Within DFT-r2SCAN, SrMgIr₂Ga₂ (#164) is found to have a closest Ir–Ga contact distance of 2.51 Å, a closest Mg–Ir contact distance of 2.73 Å and a closest Sr–Ga contact distance of 3.31 Å.

MnAlTeO₆ (#15) was studied in r2SCAN+U, where its closest Al–O contact distance equals 1.85 Å, its closest Te–O contact distance equals 1.89 Å and its closest Mn–O contact distance equals 1.97 Å.

Cs₄Cd₂PbSn (#38) was studied in DFT-r2SCAN, where its closest Cd–Sn contact distance equals 2.78 Å, its closest Cd–Pb contact distance equals 2.84 Å and its Cs–Cs nearest-neighbor distance equals 4.05 Å.

Zr2V4Ga3N3 (C2/c) was studied in DFT-r2SCAN, where its closest V–N contact distance equals 1.99 Å, its closest Zr–N contact distance equals 2.24 Å and its Ga–Ga nearest-neighbor distance equals 2.63 Å.

CsCu₅Se₃ (#51) was studied in DFT-r2SCAN, where its closest Cu–Se contact distance equals 2.36 Å and its closest Cs–Se contact distance equals 3.59 Å.

Within r2SCAN+rVV10, Cs2TlBr5 (Pnma) is found to have a closest Tl–Br contact distance of 2.57 Å and a closest Cs–Br contact distance of 3.56 Å.

Ag₂AuNpCl₈ (#2) was studied in r2SCAN+U, where its closest Au–Cl contact distance equals 2.38 Å, its closest Ag–Cl contact distance equals 2.55 Å and its closest Np–Cl contact distance equals 2.59 Å.

Within DFT-r2SCAN, Ta2Mn2Ir2GaAl (P-4m2) is found to have a closest Ir–Al contact distance of 2.62 Å, a closest Ta–Ir contact distance of 2.62 Å, a closest Mn–Ga contact distance of 2.63 Å and a closest Ta–Mn contact distance of 2.63 Å.